First-principles data

rev-vdW-DF2 gives the Ge_Si defect (6-fold site) in BaAu6Si8 (R-3) (1 out of 16) (remark: doubtful: it includes the strain energy of another functional's geometry) an energy of substitution of 0.2 eV.
PET-OMAD-S (machine-learned potential) gives the Pb_In defect (site 1 of 3) in La2RhIn8 (Cmmm) (1 out of 24) an energy of substitution of 0.1 eV.
HSE06 hybrid DFT gives Pd substituting for Ta in θ-TaN (P-6m2) (1 in 18) (remark: doubtful: the cell isn't fully relaxed) an energy of substitution of 4.5 eV.
OFR2 gives Cu substituting for Zn (8-fold site) in Ca5Zn3 (Fmmm) (1 in 12) (remark: doubtful: it includes the strain energy of another functional's geometry) an energy of substitution of 0.5 eV.
r2SCAN meta-GGA predicts that the Zn_Co defect in ZrTaCoSi2 (I-4m2) (1 out of 5) (remark: doubtful) has an energy of substitution of 0.5 eV.
rVV10 gives the Ta_W defect (site 1 of 2) in NbW2MoS8 (P1) (1 out of 6) an energy of substitution of -0.7 eV.
MS-B86bl predicts that the Cu_Co defect in B2 CoAl (1 out of 16) (remark: doubtful: it includes the strain energy of another functional's geometry) has an energy of substitution of 1.2 eV.
r2SCAN+rVV10 predicts that the Ag_Te defect in h-GaTe (1 out of 16) (remark: doubtful: it includes the strain energy of another functional's geometry) has an energy of substitution of 2.5 eV.
PET-MAD-S 1.6 (machine-learned potential) gives the Si_Sb defect in ZrPd2Sb (P6_3/mmc) (1 out of 8) an energy of substitution of -0.4 eV.
PET-OMat-S (machine-learned potential) gives the Bi_Sn defect (9-fold site) in Ba3In2Sn3 (P2_1/m) (1 out of 12) an energy of substitution of -0.3 eV.
BEEF-vdW gives Sc substituting for Y in BaY2S3 (P-3m1) (1 in 8) (remark: doubtful: it includes the strain energy of another functional's geometry) an energy of substitution of 0.6 eV.
BEEF-vdW gives H substituting for O (site 2 of 5) in Li4MoO5 (P-1) (1 in 20) (remark: doubtful: it includes the strain energy of another functional's geometry) an energy of substitution of 4.0 eV.
DFT (PBEsol) gives the Ge_Al defect in TaAl (I4_1/amd) (1 out of 18) an energy of substitution of 0.0 eV.
rev-vdW-DF2 predicts that the B_Pt defect in 1T-PtSe2 (1 out of 9) (remark: doubtful: it includes the strain energy of another functional's geometry) has an energy of substitution of 2.4 eV.
r2SCAN+SOC predicts that the Zn_Ag defect in Ag2V3S6Te (P-62m) (1 out of 6) (remark: doubtful: it includes the strain energy of another functional's geometry) has an energy of substitution of -0.2 eV.
MS0 predicts that the Ca_Ag defect in delafossite AgInO2 (1 out of 7) (remark: doubtful: it includes the strain energy of another functional's geometry) has an energy of substitution of -3.2 eV.
PET-OMat-S (machine-learned potential) gives the Ag_Ru defect in L12 NbRu3 (Pm-3m) (1 out of 24) an energy of substitution of 0.8 eV.
DFT (PBEsol) gives S substituting for O (site 4 of 4) in Cu2InGaO4 (Imm2) (1 in 16) an energy of substitution of 2.6 eV.
r2SCAN meta-GGA gives the In_Sn defect (site 2 of 3) in VSn3S6Se2 (P2/m) (1 out of 6) (remark: doubtful: it includes the strain energy of another functional's geometry) an energy of substitution of 0.2 eV.
HSE06 hybrid DFT predicts that the Se_Te defect (8-fold site) in Ni6SbTe2 (I4mm) (1 out of 8) (remark: doubtful: it includes the strain energy of another functional's geometry) has an energy of substitution of 0.1 eV.
PET-OMat-S (machine-learned potential) gives the Br_Se defect (site 2 of 3) in Pb6Se5Te (Pmmm) (1 out of 20) an energy of substitution of -0.5 eV.
DFT-LDA gives Si substituting for Cu in Cu2SnTe3 (Cm) (1 in 10) (remark: doubtful: it includes the strain energy of another functional's geometry) an energy of substitution of 1.3 eV.
PET-OMat-S+D3(BJ) (machine-learned potential) gives the Cd_Al defect in AuAlS2 (Ibam) (1 out of 8) an energy of substitution of 2.0 eV.
PET-MAD-S 1.6 (machine-learned potential) gives the Cd_In defect (next to 2 P and 2 Sb) in In2Ga3P2Sb3 (Cm) (1 out of 6) an energy of substitution of 0.3 eV.